## amorphous Zn0.74Sn0.26O1.26
r2SCAN+rVV10 results
remark: a learned potential made the glass
isochoric specific heat capacity from harmonic phonons at 500 K: 0.517 J g⁻¹ K⁻¹
isochoric specific heat capacity from harmonic phonons at 600 K: 0.531 J g⁻¹ K⁻¹

## amorphous Se62As20In18
r2SCAN+rVV10 results
remark: a learned potential made the glass
isochoric specific heat capacity from harmonic phonons at 100 K: 0.214 J g⁻¹ K⁻¹
isochoric specific heat capacity from harmonic phonons at 150 K: 0.251 J g⁻¹ K⁻¹
isochoric specific heat capacity from harmonic phonons at 200 K: 0.268 J g⁻¹ K⁻¹
isochoric specific heat capacity from harmonic phonons at 250 K: 0.277 J g⁻¹ K⁻¹
isochoric specific heat capacity from harmonic phonons at room temperature: 0.282 J g⁻¹ K⁻¹
isochoric specific heat capacity from harmonic phonons at 400 K: 0.288 J g⁻¹ K⁻¹

## amorphous Co71P18Y11
r2SCAN results
remark: a learned potential made the glass
isochoric specific heat capacity from harmonic phonons at 500 K: 0.421 J g⁻¹ K⁻¹
isochoric specific heat capacity from harmonic phonons at 600 K: 0.426 J g⁻¹ K⁻¹

## amorphous Bi2O3-ZrO2-Ta2O5 (37.4 mol% ZrO2 and 17.9 mol% Ta2O5, balance Bi2O3)
r2SCAN+rVV10 results
remark: a learned potential made the glass
isochoric specific heat capacity from harmonic phonons at 100 K: 0.136 J g⁻¹ K⁻¹
isochoric specific heat capacity from harmonic phonons at 150 K: 0.188 J g⁻¹ K⁻¹
isochoric specific heat capacity from harmonic phonons at 200 K: 0.227 J g⁻¹ K⁻¹
isochoric specific heat capacity from harmonic phonons at 250 K: 0.255 J g⁻¹ K⁻¹
isochoric specific heat capacity from harmonic phonons at room temperature: 0.275 J g⁻¹ K⁻¹
isochoric specific heat capacity from harmonic phonons at 400 K: 0.301 J g⁻¹ K⁻¹